compound; symmetry; method; remark; me* [m_0]
orthorhombic ordered GaP₀.₈Sb₀.₂; Imm2; SG4; doubtful; 0.30